* Sb_3 on clean rutile TiO2(110), unreacted with the surface: r2SCAN+rVV10 (remark: this method missed its lab check; depends on the slab's thickness) energy of the heaped or upright form less the flat-lying form 1.12 eV